With r2SCAN+rVV10, we obtain for lead incorporated on the indium sublattice in L12 Pt₃In (doped with 25% lead) an average DOS within approximately ±0.4 eV of the Fermi level of 0.592 states/eV per atom.
Calculations on Sr2Pt6BP (R-3m) with HSE06 yield an average DOS within approximately ±0.4 eV of the Fermi level of 0.280 states/eV per atom.
Calculations on the neutral fluorine self-interstitial in tetragonal Rb₂NiF₅ (P4/mmm) (supercell size: 32 atoms) with GGA-PBEsol yield an average DOS within approximately ±0.4 eV of the Fermi level of 0.274 states/eV per atom.
Calculations on ZrTa2N (P4/nmm) with r²SCAN yield an average DOS within approximately ±0.4 eV of the Fermi level of 0.610 states/eV per atom.
With HSE06+D3(BJ), we obtain for indium incorporated on the molybdenum sublattice (site 2 of 2) in orthorhombic ZrMo₂ReS₈ (Pmm2) (1/4 substitution) an average DOS within approximately ±0.4 eV of the Fermi level of 0.222 states/eV per atom.
With GGA-PBEsol, we obtain for Sn substituting for Al in NiAs-type AlAs (P63/mmc) (1 in 18) an average DOS within approximately ±0.4 eV of the Fermi level of 0.221 states/eV per atom.
Calculations on iodine incorporated on the selenium sublattice (site 1 of 2) in rhombohedral LaIr₄Se₈ (R-3m) (1/16 substitution) with optB88-vdW yield an average DOS within approximately ±0.4 eV of the Fermi level of 0.294 states/eV per atom.
Calculations on barium incorporated on the lanthanum sublattice in monoclinic La₂AgF₈ (C2/m) (1/6 substitution) with MS1 yield an average DOS within approximately ±0.4 eV of the Fermi level of 0.215 states/eV per atom.
Calculations on titanium incorporated on the vanadium sublattice (next to 4 Al, 1 Mn and 9 V) in tetragonal V₄MnAl (P4/mmm) (1/16 substitution) with vdW-DF-cx yield an average DOS within approximately ±0.4 eV of the Fermi level of 1.067 states/eV per atom.
Calculations on triclinic Ge₃Bi₂Te₆ (P1) with HSE06 yield an average DOS within approximately ±0.4 eV of the Fermi level of 0.184 states/eV per atom.
With r2SCAN+rVV10, we obtain for monoclinic Mn₂V₃O₈ (C2/m) (remark: doubtful: the average over energy may be far from the value at the Fermi level itself, and can even change the other way) an average DOS within approximately ±0.4 eV of the Fermi level of 0.296 states/eV per atom.
With mBEEF, we obtain for zirconium incorporated on the iridium sublattice in hexagonal MoIr₃ (P6₃/mmc) (doped with 16.7% zirconium) an average DOS within approximately ±0.4 eV of the Fermi level of 0.725 states/eV per atom.
With r2SCAN+SOC, we obtain for the neutral palladium self-interstitial in rhombohedral Ba₆PdAu₂Ag (R3) (supercell size: 30 atoms) an average DOS within approximately ±0.4 eV of the Fermi level of 0.654 states/eV per atom.
Calculations on tetragonal Rh₆CoNiAl₈ (I4/mmm) with LDA yield an average DOS within approximately ±0.4 eV of the Fermi level of 0.383 states/eV per atom.
Calculations on iridium incorporated on the ruthenium sublattice (next to 4 Co, 4 Nb and 4 Ru) in tetragonal TaNbRu₃Co₃ (P-4m2) (doped with 16.7% iridium) with r²SCAN yield an average DOS within approximately ±0.4 eV of the Fermi level of 0.965 states/eV per atom.
Calculations on monoclinic Sn₃GeSi₁₀ (Cm) with LDA yield an average DOS within approximately ±0.4 eV of the Fermi level of 0.108 states/eV per atom.
With HISS, we obtain for a neutral zirconium vacancy defect (20-fold site) in monoclinic ZrCuAl₂ (C2/m) (supercell size: 36 atoms) an average DOS within approximately ±0.4 eV of the Fermi level of 0.236 states/eV per atom.
With mBEEF, we obtain for δ-tungsten mononitride an average DOS within approximately ±0.4 eV of the Fermi level of 0.503 states/eV per atom.
With r²SCAN, we obtain for a neutral W-on-Mn antisite (8-fold site) in Ti2WMn3 (P4/mmm) (24-atom cell) an average DOS within approximately ±0.4 eV of the Fermi level of 0.550 states/eV per atom, a spin polarization P close to the Fermi level of -33.02 %, a total spin moment per cell of 3.632 μB and a maximum atom-resolved spin moment of 2.041 μB.
Calculations on a neutral nitrogen vacancy defect (site 1 of 4) in monoclinic Ga₃B₅N₄As₄ (Cm) (supercell size: 32 atoms) with rMS-RPBEl yield an average DOS within approximately ±0.4 eV of the Fermi level of 0.101 states/eV per atom.
Calculations on orthorhombic NbMo₃C₄ (Fmm2) with r²SCAN yield an average DOS within approximately ±0.4 eV of the Fermi level of 0.375 states/eV per atom.
With GGA-PBEsol, we obtain for neutral platinum on the magnesium site in Cu3Au-type MgPt₃ (supercell size: 32 atoms) an average DOS within approximately ±0.4 eV of the Fermi level of 0.801 states/eV per atom.
With vdW-DF3-opt1, we obtain for arsenic incorporated on the ruthenium sublattice in CsCl-type ruthenium monoaluminide (doped with 12.5% arsenic) (remark: doubtful) an average DOS within approximately ±0.4 eV of the Fermi level of 0.558 states/eV per atom.
Calculations on tetragonal NbV₅Mo₂ (I4/mmm) with HSE12 yield an average DOS within approximately ±0.4 eV of the Fermi level of 1.019 states/eV per atom.